Computed values

We ran RPBE on MoP in P-6m2 (WC-type structure, in shear on (10-10) along [-12-10], other stresses relaxed) and found that its shear force per unit deformed area at 21% shear strain is 14.5 GPa, its shear force per unit deformed area at 22.8% shear strain is 14.1 GPa and its shear force per unit deformed area at 24.5% shear strain is 13.5 GPa.
When the gas-phase proton-transfer reaction Ga(C₂H₅)₂I + HI → Ga(C₂H₅)I₂ + C₂H₆ is calculated with PW6B95-D3(BJ)//ωB97X-D3(BJ) (remark: the same calculation in ωB97M-V missed its lab check on activation energies), the ΔH‡ (298 K, singlet path, vs. separated reactants) is 25.5 kJ mol⁻¹.
We ran r2SCAN meta-GGA on an O atom (bonded to 3 In and 1 Zn; 3.78 Å from the defect) at interstitial H (charge -1; as a hydroxyl; nearest metals In at 2.4 Å, In at 2.7 Å, In at 2.7 Å, In at 3.0 Å and Ga at 3.2 Å) in amorphous InGaZnO_x (In/Ga/Zn molar ratio 3/1/1) (remark: not checked against measurements; a learned potential made the glass; the structure isn't a minimum in HSE06; it may ionize in a larger cell; metals trap two of the electrons, and in HSE06 such forms are almost never as stable as charge +1; without the cell's charged background, about 0.2 eV higher per unit of positive charge; with the core hole its sign may differ) and found that its initial-state chemical shift of the O 1s binding energy from its mean in the defect-free film is -0.11 eV and its defect-induced initial-state shift in the O 1s binding energy of the same atom is 0.00 eV.
We ran r2SCAN meta-GGA on an O atom (bonded to 1 In, 1 Ga and 1 Zn; 3.98 Å from the defect) at an O vacancy holding one H (charge -1; as H on metal; the missing O was bonded to 1 In, 1 Ga and 2 Zn; nearest metals In at 1.7 Å, Zn at 2.1 Å, Zn at 2.2 Å, Ga at 2.6 Å and Ga at 3.5 Å) in amorphous In-Ga-Zn oxide (In:Ga:Zn = 1:1:2) (remark: not checked against measurements; a learned potential made the glass; metals trap two of the electrons, and in HSE06 such forms are almost never as stable as charge +1; without the cell's charged background, about 0.2 eV higher per unit of positive charge; with the core hole its sign may differ) and found that its initial-state chemical shift of the O 1s binding energy from its mean in the defect-free film is 0.14 eV and its defect-induced initial-state shift in the O 1s binding energy of the same atom is 0.05 eV.
When zb-ZnO with 8.33% S on the anion sublattice (stress-free, Zn48O44S4 cell) is calculated with r2SCAN+rVV10, the mean Bader net atomic charge on zinc is 1.25 e, the mean Bader net atomic charge on oxygen is -1.28 e and the mean Bader net atomic charge on sulfur is -0.99 e.
When Mo(N(CH3)2)4 adsorbed on Mo(321) precovered with 5.4 Al per nm² (1.67 nm² cell) is calculated with rev-vdW-DF2 (remark: this method missed its lab check on clean surfaces; an adsorbed state may be short-lived; the clean surface was searched harder than the layer), the change in adsorption energy relative to the clean surface (positive = weaker binding) is 1.55 eV.
We ran r2SCAN meta-GGA on the recoil ejection of Ag from the surface of clean Ag(100) surface (kick along the outward normal to the Ag atom, which has 8 Ag-Ag bonds to the surface and is outermost, 1.33 nm² cell at 0 K) and found that its mean silver-silver bond length to the surface before the kick is 2.87 Å, its q_Bader of the kicked Ag (before the kick) is -0.02 e and its pre-recoil average Bader net charge of the silver atoms bonded to it is 0.00 e.
We ran r2SCAN+rVV10 on BaTiO₃ (perovskite, 8 f.u.) with 1 Mg-for-Ti and 1 W-for-Ti substitutions (lowest arrangement found, stress-free, space group Cm, pseudocubic axes a ≤ b ≤ c) (remark: not checked against measurements; the cell is polar, so this may be a frozen ferroelectric's response; includes local shifts around the defects) and found that its ionic polarisation (point-charge model, formal valences) is 16.8 μC cm⁻².
When Mg on Ga's site next to Si on Ga's site in zinc-blende GaP in F-43m (charge 0) is calculated with r2SCAN meta-GGA, the Bader charge of one P atom 1.4 Å from the defect center is -1.30 e, the average Bader charge of 2 P atoms 3.0 Å from the defect center is -1.03 e, the average Bader charge of 2 P atoms 3.1 Å from the defect center is -1.04 e, the average Bader charge of 4 Ga atoms 3.3 Å from the defect center is 0.80 e, the Bader charge of one P atom 4.0 Å from the defect center is -1.04 e and the Bader charge of one P atom 4.2 Å from the defect center is -1.05 e.
When Pd(ads) on the MnP-type PdSi(100) surface (Si termination) (ideal cut) is calculated with r2SCAN + transition-state theory with r2SCAN vibrations (remark: this method missed its lab check on pure metals' adatoms; its lowest form is Pd on Si's site plus Si adatom; a lower form of the defect may exist; may not be converged with the cell's size; another, rearranged cut of this plane is lower; this ideal face wouldn't be stable in equilibrium), the log10 of the defect diffusion coefficient along [010] in cm²/s at 300 °C is -7.2, the log10 of the surface mass-transport diffusivity δD (cm³/s) at 100 °C along [010], stoichiometric crystal is -23.1, the log10 of the surface mass-transport diffusivity δD (cm³/s) at 300 °C along [010], stoichiometric crystal is -19.4 and the log10 of the surface mass-transport diffusivity δD (cm³/s) at 400 °C along [010], stoichiometric crystal is -18.3.
We ran LDA on r2SCAN+rVV10 geometries on the short-circuited Ru(0001)/Pca2_1-Hf₀.₅Zr₀.₅O₂(111)/Ru(0001) heterostructure (6 cation planes thick, ordered alloy, hcp Ru strained to fit the film, abrupt single-domain model, polarization counted from cubic fluorite, with Zn in place of all the outermost cations and 1 O removed for each outermost cation at its top interface, polarized away from the top interface) (remark: not checked against measurements) and found that its change in the top electron barrier on going from the stoichiometric to the off-stoichiometric interface is 1.04 eV.
When the reaction SiH4(g) → SiH3* + H* (dissociative adsorption) at the two atoms of one dimer (bare As and bare As) on clean AlAs(001)-c(4×4)β (the dimer is the middle one of its block, 1.28 nm² cell) is calculated with HSE06-D3(BJ)//r2SCAN+rVV10 (remark: r2SCAN+rVV10 missed its lab check on barriers), the activation energy from the adsorbed state is 1.56 eV, the barrier height measured from the separated reactants is 1.23 eV and the overall kinetic barrier (largest E_later − E_earlier over all pairs of states) is 1.56 eV.